Simulation summary

sodium in place of an tungsten atom in amorphous WSi₂, arithmetic mean over sites by r2SCAN meta-GGA (remark: a learned potential made the glass) -> Bader effective charge of Na, positive for electron loss 0.77 e, V_Bader(Na) 7.0 Å3, magnetic moment of the sodium atom, m(Na) 0 μB, distance from Na to its nearest neighbor 2.62 angstrom
trigonal W₂C (P-31m), sodium interstitial (Naᵢ) by r2SCAN meta-GGA -> QTAIM atomic charge q(Na) 0.70 e, Na site moment, m(Na) 0 μB, Ω_rel 12.8 Å3, minimum Na-C distance 2.31 angstrom, minimum Na-W distance 2.43 angstrom